Simulation summary

r²SCAN predicts that layered hexagonal AlN alloyed with B (8.33% of the cation sublattice), flat layers imposed (stress-free, one quasi-random Al44B4N48 cell) (remark: not checked against measurements) has an energy relative to the wurtzite phase of 278.2 meV per formula unit. transition-state theory on ωB97M-V//r²SCAN+rVV10 predicts that the reaction [C2H5S]* + MoO2Cl2 → Cl* + [C2H5S]MoO2Cl at a full inhibitor layer of ethanethiol (bound by EtSH + OH* → C2H5S* + H2O; 4.5 per nm²), less one molecule per cell, on amorphous Al$_2$O$_3$ with 7.2×10¹⁴ OH/cm² (1.11 nm² cell, gas at 10 Pa) (remark: not checked against measurements; one patch of a glass that a learned potential made; the slab has a lower form; with estimated vibrations) has a log10 of the rate constant of the reaction from the adsorbed state in s⁻¹ (400 °C) of 6.8. HSE06+rVV10 on r²SCAN+rVV10 geometries predicts that a single Rh atom on unsupported monolayer hexagonal BN with one B vacancy at 6% equibiaxial tensile strain (remark: the same calculation in r2SCAN+rVV10 missed its lab check) has a binding energy (at its deepest site, against the free atom, positive if bound) of 8.36 eV, an energy relative to the free atom (at the transition state for passing through) of -7.20 eV, an energy relative to an adatom on the pristine sheet (at its deepest site) of -6.97 eV and an energy relative to an adatom on the pristine sheet (at the transition state for passing through) of -5.80 eV. r²SCAN+rVV10//rev-vdW-DF2 predicts that the reaction OH* → H* + O* on Ni(111) (remark: the same calculation in rev-vdW-DF2 missed its lab check) has an activation barrier from the adsorbed reactant of 1.27 eV. r²SCAN+rVV10 gives polar orthorhombic (Pca21) HfO$_2$ with Al on 6.25% of the cation sites and compensating vacancies on 1.56% of the O sites (clamped to the polar phase's (001) plane at -1% biaxial strain, in its own lowest orientation, one quasi-random Hf30Al2O63 cell) an effective coordination number of Al of 5.2, a mean bond length of Al of 1.912 Å, an effective coordination number of Hf of 6.6, a mean bond length of Hf of 2.118 Å, an effective coordination number of O of 3.3 and a mean bond length of O of 2.102 Å. r²SCAN gives an O atom (neighbours In at 2.10 Å (which has 4 O), In at 2.10 Å (5 O), Zn at 2.12 Å (4 O), In at 2.18 Å (5 O); 2.77 Å from the defect) at an O vacancy (charge +1; the missing O was bonded to 4 In; nearest metals In at 1.9 Å, In at 2.1 Å, In at 2.1 Å, In at 2.5 Å and Zn at 3.2 Å) in amorphous In-Ga-Zn oxide (In:Ga:Zn = 5:1:3) (remark: not checked against measurements; a learned potential made the glass; the structure isn't a minimum in HSE06; it may ionize in a larger cell; this form is never the stable one in HSE06) an isotropic ¹⁷O hyperfine coupling of -62.1 MHz, a principal ¹⁷O hyperfine value (smallest in size) of -52.6 MHz, a principal ¹⁷O hyperfine value (middle in size) of -53.2 MHz and a principal ¹⁷O hyperfine value (largest in size) of -80.7 MHz. r²SCAN predicts that interstitial H in amorphous InGaZnO4 of low density (4.75 g/cm³) (charge -1, as a hydroxyl whose O is bonded to Zn at 1.96 Å, In at 2.22 Å, with the next O 2.87 Å from H) (remark: a learned potential made the glass; this method's wavenumbers just missed their lab check) has a harmonic O-H stretch wavenumber of 3798 cm-1, a O-H bond length of 0.963 Å and a Bader charge of H of 0.56 e. r²SCAN+rVV10 with PBEsol's Born charges and ε∞ predicts that perovskite SrTiO3 with 3 Ba for Sr in 8 formula units (one quasi-random cell, stress-free, space group Cm, pseudocubic axes a ≤ b ≤ c, single domain at 0 K and fixed strain) (remark: this method missed its lab check; functionals disagree over twofold along one direction; the cell is polar, so this may be a frozen ferroelectric's response; omits the quantum motion that keeps real SrTiO3 non-polar) has a mean static permittivity of 142, a static permittivity along a of 144, a static permittivity along b of 142 and a static permittivity along c of 142. binary-encounter-Bethe (BEB) theory on Hartree-Fock orbitals with an ωB97M-V threshold gives gaseous GeEt3 (name: triethylgermanium) (remark: not checked against measurements) a total electron-impact ionization cross section at 8 eV of 0.221 Å², a total electron-impact ionization cross section at 10 eV of 0.646 Å², a total electron-impact ionization cross section at 12 eV of 1.41 Å², a total electron-impact ionization cross section at 15 eV of 3.16 Å², a total electron-impact ionization cross section at 20 eV of 7.74 Å² and a total electron-impact ionization cross section at 30 eV of 14.4 Å². detailed balance with unit sticking on optB88-vdW//rev-vdW-DF2 gives RuCl2(CO)3* on Al-terminated RuAl(100) (remark: the same calculation in rev-vdW-DF2 missed its lab check on binding energies; some starts fell apart, so it may be short-lived) a log10 of the desorption rate constant in s⁻¹ (200 °C) of -30.5, a log10 of the desorption rate constant in s⁻¹ (300 °C) of -22.1 and a log10 of the desorption rate constant in s⁻¹ (400 °C) of -16.2. rev-vdW-DF2 on r²SCAN+rVV10 geometries gives the reaction Si-H + NH3 → Si-NH2 + H2 of one molecule with one Si-H bond in amorphous SiCN:H with a hydrogen content of 39 at.% (simulation cell Si$_{36}$N$_{22}$C$_{28}$H$_{54}$) (at one 1.49 Å bond picked as typical, with the attacked Si bonded to 2 H and 2 C, and the leaving H to 1 Si) (remark: the same calculation in r2SCAN+rVV10 missed its lab check on reaction energies; the glass is a bond-switching model; includes a lasting rearrangement of the glass) a reaction energy (from the free gas and the empty glass, with the by-product removed to the gas, negative if favourable) of -0.35 eV. RPBE on rescaled rev-vdW-DF2 geometries predicts that the Si-terminated IrSi(011) surface with one Si atom at 1.5 Å depth replaced by Ag (axes b < a < c) (remark: the same calculation in rev-vdW-DF2 missed its lab check on pure metals; metastable, as the impurity lies lower away from the site) has a substitution energy (Ag taken from solid Ag, Si returned to solid Si) of 3.42 eV. r²SCAN with spin–orbit coupling + Boltzmann transport with a constant mean free path gives beta-Ta$_2$N (r2SCAN structure) (remark: the same calculation in r2SCAN missed its lab check; so anisotropic that a polycrystal's value can lie far from the mean) an ordinary weak-field Hall coefficient at 295 K (negative if electron-like) (field along a) of -0.654 ×10⁻¹⁰ m³/C, an ordinary weak-field Hall coefficient at 295 K (negative if electron-like) (field along c) of -0.058 ×10⁻¹⁰ m³/C and an ordinary weak-field Hall coefficient at 295 K (negative if electron-like) (averaged over directions) of -0.456 ×10⁻¹⁰ m³/C. rev-vdW-DF2 gives Cu_N defect in a freestanding h-BN monolayer (remark: a lower bound, as the guest's own compounds aren't counted; not checked against measurements) a formation energy when neutral (B-rich, with Cu from fcc Cu) of 5.88 eV and a formation energy when neutral (N-rich, with Cu from fcc Cu) of 8.43 eV. HSE06 at r²SCAN's lattice predicts that the H–In complex (H$_{i}$–In$_{Sn}$) in rutile SnO$_2$ (space group P4$_2$/mnm) (charge 0, C1 symmetry, local vibrational mode: the highest of 3, mainly a stretch of O-H) has a harmonic wavenumber of 3520 cm-1. r²SCAN predicts that an In atom (with a share of the trapped electrons; neighbours O at 2.32, 2.38 and 2.38 Å; nearest metal In at 3.21 Å; 2.25 Å from the defect) at an O vacancy holding one H (charge -1; as H on metal; the missing O was bonded to 2 In and 1 Ga; nearest metals Ga at 1.8 Å, In at 2.2 Å, In at 2.2 Å, Ga at 3.4 Å and In at 3.5 Å) in amorphous 2:3:1 indium-gallium-zinc oxide (remark: a learned potential made the glass; it may ionize in a larger cell; metals trap two of the electrons, and in HSE06 such forms are almost never as stable as charge +1; includes a lasting rearrangement of the glass) has a gain of s electrons in the atom's sphere (relative to the same atom without the defect) of 0.39. PBEsol on r²SCAN+rVV10 geometries gives a free-standing ($\bar{1}$11) slab of monoclinic (P21/c) ZrO$_2$ with 6 cation layers (bare, doped with 2 La for Zr and 1 O vacancy per 44 Å² cell, dopants in the outermost cation layer) (remark: the same calculation in r2SCAN+rVV10 missed its lab check) a segregation energy from the film's middle (negative if favorable) of -1.345 eV per La. ωB97X-D3(BJ) gives gaseous Fe(CO)3(PH3)⁺ (doublet, cation of: tricarbonyl(phosphine)iron) (remark: a ground state's spin is unsure) a shortest Fe-C distance (center to ligand) of 1.864 Å, a longest Fe-C distance (center to ligand) of 1.876 Å, a Fe-P distance of 2.297 Å, a smallest C-Fe-C angle of 91 degrees, a largest C-Fe-C angle of 178 degrees and a smallest C-Fe-P angle of 89 degrees. r²SCAN gives the TiSi$_2$(010) surface (space group Fddd) (C54 structure, axes b < a < c, 16.7 Å slab, relaxed in the 1×1 cell, cut between atomic planes 1.20 Å apart, with Ti and Si outermost on both sides, for the Ti atom 2.32 Å below the outermost atom) an outward displacement from the bulk site of 0.03 Å, a lateral displacement from the bulk site of 0.00 Å, a Bader charge of 1.21 e and a shortest Ti-Si distance of 2.547 Å. HSE06+D3(BJ)//r²SCAN+rVV10 gives a cluster of 6 copper atoms on an octahedrally coordinated (1T) PtSe$_2$ monolayer (unreacted with the surface) (remark: the same calculation in r2SCAN+rVV10 missed its lab check) an energy of the heaped or upright form less the flat-lying form of -0.01 eV. r²SCAN ΔSCF on r²SCAN+rVV10 geometries predicts that a surface C atom (bonded to 3 H, and to C of the adsorbate; 1.4 Å below the adsorbate-free surface's top heavy atom) beside reacted HCOOH (turned into C2H5O2 (with CH3 from the slab, on Si)) on α-cristobalite SiO2(101) with 2.4 OSiMe3 and 2.4 OH per nm² (coverage 0.61 per nm²) (remark: its lab check passed, but had no case like this; one of several forms of this termination; other products may be lower) has a core-level C 1s binding energy (from the vacuum level of the adsorbate-free surface, calibrated to one measured line) of 289.45 eV. harmonic transition-state theory on optB88-vdW//rev-vdW-DF2 predicts that the reaction H2O* → OH* + H* on Ru/Si-terminated CsCl-type RuSi(110) (remark: the same calculation in rev-vdW-DF2 missed its lab check on barriers) has a log10 of the forward rate constant in s⁻¹ (200 °C) of 5.2, a log10 of the forward rate constant in s⁻¹ (300 °C) of 6.3, a log10 of the forward rate constant in s⁻¹ (400 °C) of 7.1, a log10 of the backward rate constant in s⁻¹ (300 °C, per site at unit coverages) of 2.8 and a log10 of the reaction probability per collision from the gas (300 °C) of -5.1. r²SCAN+rVV10//rev-vdW-DF2 predicts that cyclo[C(CH$_2$CH$_3$)CH$_2$CH$_2$CHCH]* on Ir(211) (remark: the same calculation in rev-vdW-DF2 missed its lab check) has a formation energy (against CH4(g) and H2(g)) of 4.06 eV. TASK on r²SCAN geometries gives Si3Ge (P-4m2) with P on 12.5% of the Ge sites (1.5×10²¹ cm⁻³) (ordered alloy, periodic array of neutral dopants, at the undoped r2SCAN lattice, no spin-orbit coupling) (remark: the same calculation in HSE06 missed its lab check) a computed change in the band gap (undoped host with as many electrons in jellium) of -0.044 eV. PBEsol (partly with r²SCAN force constants) + T-matrix and Boltzmann transport predicts that an Au dopant on a Mg site (AuMg) in MgO (space group Fm$\bar{3}$m) (charge -1, no free-carrier scattering, 1e20 defects/cm³) (remark: the same calculation in r2SCAN missed its lab check on dopants that give free carriers; the defect's scattering is probably a little low) has a mean phonon-defect scattering rate from the force-constant change alone (2 THz) of 1.3 ns⁻¹, a mean phonon-defect scattering rate from the force-constant change alone (3 THz) of 6.6 ns⁻¹, a mean phonon-defect scattering rate from the force-constant change alone (4 THz) of 130 ns⁻¹, a mean phonon-defect scattering rate from the force-constant change alone (6 THz) of 73 ns⁻¹, a mean phonon-defect scattering rate from the force-constant change alone (8 THz) of 140 ns⁻¹ and a mean phonon-defect scattering rate from the force-constant change alone (12 THz) of 190 ns⁻¹. GGA-PBEsol predicts that Co on Si's site paired with one Si vacancy in CoSi$_2$ (space group Fm$\bar{3}$m) (remark: the same calculation in r2SCAN missed its lab check on diffusion in compounds; its lowest form is 2 × Si vacancy plus Co interstitial) has an effective formation energy (stoichiometric crystal at 300 °C) of 4.73 eV. r²SCAN+rVV10 predicts that W6 cluster on Cu(100) (lowest form found, unreacted with the surface) (remark: this method missed its lab check; rests on an intact structure that is metastable against reacting with the surface) has a binding energy per atom against isolated adatoms (positive if bound) of 2.47 eV, an energy to detach one atom as an isolated adatom of 2.78 eV, an energy per atom relative to the bulk metal of 2.35 eV, a binding energy per atom against free atoms (positive if bound) of 6.00 eV, an energy to split into adsorbed clusters of 4 and 2 atoms of 2.38 eV and an energy to split into adsorbed clusters of 3 and 3 atoms of 2.84 eV. r²SCAN on HSE06 geometries gives a missing N atom (VN) in wurtzite GaN (space group P6$_3$mc) (charge 0, spin 1/2, about Cs symmetry, nucleus: Ga with 3 N at 1.94 to 2.00 Å, 2.96 Å from the atom with the most spin) (remark: the isotropic part lacks core polarization; in a test radical the isotropic part was over 25% off the all-electron value) an isotropic ⁶⁹Ga hyperfine coupling a of 700 MHz and an axial ⁶⁹Ga hyperfine coupling b (A∥ = a + 2b) of 28.9 MHz. r²SCAN-D4/SMD//B3LYP-D4 with no outer waters predicts that the aqueous conversion of [In(NH3)3(H2O)3]³⁺ (octahedral, singlet) to [In(NH3)3(H2O)4]³⁺ (pentagonal bipyramidal, singlet) (balanced by liquid water) (remark: not checked against measurements) has a standard Gibbs energy change at 25 °C of 19.4 kJ/mol. optB88-vdW//r²SCAN+rVV10 gives MoO2Br2 adsorbed on a full inhibitor layer of acetic acid (bound by AcOH → C2H3O* + O* + ½ H2; 3.9 per nm²) on clean molybdenum (110) surface (1.54 nm² cell) (remark: not checked against measurements) a molecular adsorption energy (negative if bound) of -1.91 eV. r²SCAN predicts that the 180° domain wall on (21-30) in wurtzite BeO (an IDB* with a kink every 2½ cells, whose step moves those kinks) (remark: not checked against measurements) has a wall energy of 241.8 mJ/m², a barrier for the whole wall to move one step of 193.3 mJ/m² and a change in polarization across the wall of 247.8 μC/cm². LAK on r²SCAN geometries gives an O atom (of a hydroxyl; neighbours In at 2.17 Å (which has 5 O), In at 2.23 Å (6 O); H at 0.991 Å; 0.99 Å from the defect) at interstitial H (charge -1; as a hydroxyl; nearest metals In at 2.6 Å, In at 2.8 Å, Ga at 2.9 Å, Ga at 3.0 Å and Ga at 3.4 Å) in amorphous In-Ga-O with In:Ga = 1:2 (remark: such values missed their lab check; a learned potential made the glass; metals trap two of the electrons, and in HSE06 such forms are almost never as stable as charge +1) a quadrupole coupling C_Q of ¹⁷O of 5.17 MHz and a field-gradient asymmetry η of 0.83.